crystal & space group & system & functional & remark & result \\
\hline
4H-silicon carbide & - & defect pair of a Si vacancy and S replacing C, 4H structure, net charge -2, Cs-symmetric geometry & HSE06 at r2SCAN's lattice & - & mean S–Si distance (defect S to 3 Si neighbours) 2.175 Å \\
TS1 (aqueous Ta–O cleavage by HF₂⁻, TaO(OH)₂-OTaO(OH)₂ cluster model of Ta₂O₅) & - & no further explicit waters, etchant at 1 mol/L, a path on which the metal first binds the new group; at this point: Ta-F forms and H transfer & ωB97M-V/SMD//B3LYP-D4 & - & WBI of the Ta–O bond to the leaving group 0.86; net atomic charge of the tantalum centre from intrinsic atomic orbitals 1.99 e; q_IAO(leaving O) -0.83 e; Wiberg bond index (WBI) for the incipient Ta–F bond 0.04 \\
amorphous In-Ga-O with In:Ga = 1:1 & - & Ga atom (bonded to 5 O; 3.37 Å from the defect) at an O vacancy holding one H (charge +1; as H on metal; the missing O was bonded to 2 In and 2 Ga; nearest metals Ga at 1.6 Å, In at 2.2 Å, In at 2.3 Å, Ga at 2.6 Å and Ga at 3.6 Å) & LAK on r2SCAN geometries & such values missed their lab check; a learned potential made the glass & ⁷¹Ga QCC (C_Q) -18.0 MHz \\
hydroxylated monoclinic HfO2(-111), with 2.3 terminal OH, 2.3 bridging OH and 2.3 H2O per nm² & - & N atom (in C8H26N4Zr; bonded to H, 2 C and Zr; donating an H bond to O; one of 2 alike) of reacted Zr(NMe2)4 (turned into C8H26N4Zr (with H2 from the slab, on O)), coverage 0.76 per nm² & r2SCAN ΔSCF on r2SCAN+rVV10 geometries & its lab check passed, but had no case like this; other products may be lower & EB(N 1s) (adsorbate-free surface E_vac = 0, calibrated to one experimental line) 404.68 eV \\
clean monoclinic ZrO₂(-111) & - & ordered monolayer of the carboxylic acid C8H8O2 (R-COOH → RCOO* + H*, R = benzyl, H* on a surface anion), areal density 4.51 nm⁻², 2-molecule supercell & BEEF-vdW on rev-vdW-DF2 geometries & not checked against measurements & energy change per molecule on reaction of the gas with the uncoated surface (negative if energy is released) -1.72 eV \\
rutile germanium dioxide & P4₂/mnm & defect pair of an O vacancy and an O vacancy, charge +1, spin 1/2, about C2h symmetry, nucleus: O with 3 Ge at 1.86 to 1.97 Å, 1.97 Å from the atom with the most spin, mean of 4 alike & r2SCAN on HSE06 geometries & - & e²qQ/h for ¹⁷O 7.19 MHz; net unpaired spin inside the atomic Voronoi polyhedron 0.045 electrons \\
α-quartz SiO2(10-10) with 7.6 vicinal silanols per nm², after replacing 0.8 OH per nm² by F & - & reaction OH(surface) + 1/2 F2(g) → F(surface) + 1/2 O2(g) + 1/2 H2(g), 1.31 nm^2 surface supercell & HSE06//r2SCAN+rVV10 & not checked against measurements & ΔEr averaged over coverage from 0 to this value -0.46 eV \\
w-AlN with 25% of the cation sites occupied by Mg and 25% by Zr (dopants in every other c-plane only) & - & fully relaxed Al₂₄Mg₁₂Zr₁₂N₄₈ supercell & r2SCAN+rVV10 & - & effective coordination number of magnesium 3.8; average bond length of Mg 2.028 Å; effective coordination number of aluminum 3.8; average bond length of Al 1.936 Å; effective coordination number of zirconium 3.9; average bond length of Zr 2.040 Å \\
gas-phase ligand exchange RhCl3 + Si(CH3)3(N(CH3)2) → Rh(N(CH3)2)Cl2 + SiCl(CH3)3 & - & - & PBE0-D3(BJ)//ωB97X-D3(BJ) & not checked against measurements; a ground state's spin is unsure & ΔH‡(298 K) relative to separated reactants on the singlet surface -100.8 kJ/mol \\
Ge(100)-(2×1), with one OH and one H on each dimer, and every OH on the same side of the row & - & etch step (*Ge)2(*GeH)Ge(OH) + HBr(g) → (*Ge)2(*GeH)GeBr + H2O(g) (HBr replacing OH), at the Ge that starts bonded to O at 1.80, Ge at 2.44, Ge at 2.45 and Ge at 2.52 Å, whose 1.80 Å bond breaks, 1.28 nm² cell & transition-state theory on HSE06-D3(BJ)//r2SCAN+rVV10 with a ωB97M-V cluster correction & r2SCAN+rVV10 missed its lab check on barriers; a higher saddle may lie on the way; a proton is already shared or passed in the adsorbed state; the saddle covers only a later part of the step & base-10 logarithm of the first-order rate constant in s⁻¹ for reaction of the adsorbed reactant at 25 °C 8.2; base-10 logarithm of the first-order rate constant in s⁻¹ for reaction of the adsorbed reactant at 250 °C 10.2; base-10 logarithm of the first-order rate constant in s⁻¹ for reaction of the adsorbed reactant at 600 °C 11.3 \\
β-Si₃N₄(0001) (6.0 OH/nm², 6.0 NH/nm²) & - & surface N atom (bonded to 2 H and 2 Si; donating an H bond to F, donating 2 H bonds to O; 1.3 Å below the adsorbate-free surface's top heavy atom) beside intact adsorbed MoF6, adsorbed at an areal density of 0.67/nm² & r2SCAN on r2SCAN+rVV10 geometries & the surface is metastable, as it has a lower form; a bond of the surface opens & ground-state QTAIM charge of N -1.79 e; Bader atomic charge q(N) in the core-hole final state, hole charge counted -1.58 e \\
Si2N2O & Cmc21 & Ni on Si's site, charge -2, spin 1, about C1 symmetry, nucleus: Si with 1 O at 1.64 Å and 3 N at 1.65 to 1.76 Å, 3.16 Å from the atom with the most spin & r2SCAN on HSE06 geometries & - & net unpaired spin inside the atomic Voronoi polyhedron 0.005 electrons \\